Q: What does r²SCAN give for Mo4SiB2 (Cmmm)?
A: The net magnetic moment is 0.00 μB/atom.

Task: estimate the r²SCAN result for BaSi(BO3)2 (R-3c).
Answer: density 4.27 g/cm³, energy above competing phases 96 meV/atom and cohesive energy 6.46 eV/atom

Task: estimate the r²SCAN result for NaSc5Ir4Ag2 (P4/mmm).
Answer: formation energy -0.79 eV/atom

Task: estimate the r²SCAN+rVV10 result for MoHg7SbP12 (P-3).
Answer: density 6.98 g/cm³, energy above competing phases 218 meV/atom and cohesive energy 2.57 eV/atom

Task: estimate the r²SCAN result for BaGeSi3O9 (P-6c2).
Answer: shear modulus 70 GPa and Young's modulus 180 GPa

Q: What does r²SCAN give for GdTiTaO6 (P21/c)?
A: The Young's modulus is 208 GPa.

Q: What does HSE give for Li25Zr12CN23 (Cm)?
A: The theoretical band gap with spin-orbit coupling is 2.49 eV.

Q: What does an optimally tuned hybrid with spin-orbit coupling give for Na2MoO4 (Fd-3m)?
A: The theoretical band gap is 7.25 eV.
Experimentally, it has an optical gap of 4.57 eV (absorption edge from [F(R)hv]^2 plot, UV-Vis diffuse reflectance).

Q: What does r²SCAN+U give for potassium cuprate(III) (Pnma)?
A: The bulk modulus is 33 GPa.

Task: estimate the r²SCAN result for Ni6In4SnBi3 (R3m).
Answer: shear modulus 19 GPa and Young's modulus 50 GPa

Task: estimate the r²SCAN+rVV10 result for CuIn2VSe4 (C2).
Answer: density 5.45 g/cm³, energy above competing phases 194 meV/atom and cohesive energy 3.66 eV/atom

Task: estimate the r²SCAN+rVV10 result for Y6Al2N (Fm-3m).
Answer: elongation of the equilibrium shape 1, flatness of the equilibrium shape 1, share of the equilibrium shape on its main form of face 41 %, mean surface energy of the equilibrium shape 1.25 J/m², formation energy of a 5 nm particle -0.404 eV per atom and sphericity of the equilibrium shape 0.95